DFT results

We ran DFT-r2SCAN on O5PdRaSr2 (Immm, #71) and found that its V/N is 16 A^3/atom.
We ran DFT-r2SCAN on Cr6FePt5 (Immm, #71) (remark: doubtful: it includes the strain energy of another functional's geometry) and found that its formation energy is -0.2 eV/atom.
When AsFO (Cc, #9) (under biaxial strain of +1% in the (100) plane) is calculated with rVV10, the V/N is 17 A^3/atom.
We ran DFT-PBEsol on Hf3Mn2Si4 (C2/m, #12) and found that its V/N is 15 A^3/atom.